First-principles data

Calculations on the (100) face of AgPd₃Pt₂ [P4/mmm, #123] (Pd (out of 3 Pd) termination above PtAg (out of Pt₂Ag) and 3 Pd) with r2SCAN meta-GGA yield a work function Φ of 4.85 eV.
With r2SCAN meta-GGA, we obtain for the (101̄1) face of AlB₆Ba₇O₁₈ [R3̄, #148] (O termination above BaO (out of BaO₂) and B) a work function Φ of 4.42 eV.
With r2SCAN meta-GGA, we obtain for the (010) surface of Nb5Ga [Cmmm] (ending in NbGa over Nb) a work function Φ of 4.28 eV.
Calculations on the (011̄2) face of Be₁₇Nb₂ [R3̄m, #166] (3 Be termination above NbBe₃) with r2SCAN meta-GGA yield a work function Φ of 4.60 eV.
Experiment gives ZrAl3 (phase not stated) a work function of 3.31 eV (1400 K, approximate). With r2SCAN meta-GGA, we obtain for the (110) face of cubic zirconium trialuminide (a half-occupied layer of ZrAl termination above 2 Al) a work function Φ of 3.99 eV.
Calculations on the (013) surface of Yb8Si11 [Imm2] (ending in Si over Si and YbSi) with r2SCAN meta-GGA yield a work function Φ of 4.42 eV.
With r2SCAN+rVV10, we obtain for the (101̄0) face of BaPtSb [P6̄m2, #187] (Pt termination above Sb) a work function Φ of 4.98 eV.
With r2SCAN meta-GGA, we obtain for the (110) face of InPd₂Sc₂ [P4/mbm, #127] (Sc termination above Pd) a work function Φ of 3.26 eV.
Calculations on the (110) face of InPd₂Sr₂ [C2/c, #15] (a half-occupied layer of Sr termination above Pd) with r2SCAN meta-GGA yield a work function Φ of 2.26 eV.
Calculations on the (100) face of Mo₂S₂Sb [P2₁/m, #11] (S termination above Mo) with r2SCAN meta-GGA yield a work function Φ of 5.05 eV.
Calculations on the (131) surface of Ni5Si [Cmmm] (ending in Ni5Si over Ni5Si) with r2SCAN meta-GGA yield a work function Φ of 5.00 eV.
Calculations on the (101) face of MnNiP₂Sr [I4̄m2, #119] (a half-occupied layer of Sr termination above Mn) with r2SCAN meta-GGA yield a work function Φ of 2.39 eV.
With r2SCAN meta-GGA, we obtain for the (110) face of α-CoSn₃ (a half-occupied layer of Sn termination above a half-occupied layer of Sn and Sn) a work function Φ of 4.21 eV.
With r2SCAN meta-GGA, we obtain for the (101̄3) face of O₆PtSbZn [P3̄1c, #163] (a half-occupied layer of O termination above O, PtO, a half-occupied layer of O and SbO) a work function Φ of 7.26 eV.
Calculations on the (0001) surface of Hf3Nb2Ga3 [P63/mcm] (ending in half a plane of Nb over Hf3Ga3) with r2SCAN meta-GGA yield a work function Φ of 3.64 eV.
With r2SCAN meta-GGA, we obtain for the (110) face of Al₃Ti₂V [Cmmm, #65] (V termination above Al) a work function Φ of 3.73 eV.
With r2SCAN meta-GGA, we obtain for the (101̄0) face of GaGdZn [P6₃/mmc, #194] (ZnGa termination above 2 Gd) a work function Φ of 4.70 eV.
With r2SCAN meta-GGA, we obtain for the (111) face of FeMoV₂ [Fm3̄m, #225] (Mo termination above V) a work function Φ of 3.85 eV.
Calculations on the (211) surface of Pr4Bi3 [I-43d] (ending in Pr over Bi) with r2SCAN+rVV10 yield a work function Φ of 2.40 eV.
Calculations on the (101) surface of Dy2Ni2Al [Immm] (ending in half a plane of Al over Dy) with r2SCAN meta-GGA yield a work function Φ of 3.23 eV.
Calculations on the (101) face of LaNiRuSi₂ [I4̄m2, #119] (Si termination above Ni) with r2SCAN meta-GGA yield a work function Φ of 4.57 eV.
Calculations on the (110) face of A15 SnZr₃ [Pm3̄n, #223] (Sn termination above Zr) with r2SCAN meta-GGA yield a work function Φ of 4.66 eV.
With r2SCAN meta-GGA, we obtain for the (100) face of Ga₂Mg₆N [Fm3̄m, #225] (Mg₄N termination above Mg₂Ga₂) a work function Φ of 3.41 eV.
Calculations on the (001) surface of TbFe2Si2 [I4/mmm] (ending in Tb over Si) with r2SCAN meta-GGA yield a work function Φ of 2.58 eV.
Calculations on the (100) surface of Sr2Pd [Pnma] (ending in Sr over Sr) with r2SCAN meta-GGA yield a work function Φ of 2.62 eV.
Calculations on the (101̄1) face of B₄Ca₅Ni₁₅ [P6₃/mmc, #194] (3 Ni termination above Ca) with r2SCAN meta-GGA yield a work function Φ of 3.68 eV.
Calculations on the (130) face of GePd₃ [Cmcm, #63] (Ge termination above Pd) with r2SCAN meta-GGA yield a work function Φ of 4.83 eV.
In the lab, TaC (Fm-3m) shows a work function of 3.8 eV. Calculations on the (110) face of rock-salt tantalum monocarbide [Fm3̄m, #225] (TaC termination above TaC) with r2SCAN meta-GGA yield a work function Φ of 3.99 eV.
With r2SCAN meta-GGA, we obtain for the (001) surface of Sc4Pd3Cu [P4/mmm] (ending in Pd over Sc and Cu) a work function Φ of 4.26 eV.
Calculations on the (100) face of antiperovskite OSnSr₃ [Pm3̄m, #221] (Sr₂O termination above SrSn) with r2SCAN+rVV10 yield a work function Φ of 2.96 eV.
Calculations on the (101̄1) face of Co₃Ta [R3̄m, #166] (a half-occupied layer of Co termination above 2 Co and Co) with r2SCAN meta-GGA yield a work function Φ of 4.58 eV.
Calculations on the (211) face of A15 triniobium tin [Pm3̄n, #223] (Nb termination above NbSn) with r2SCAN meta-GGA yield a work function Φ of 3.97 eV.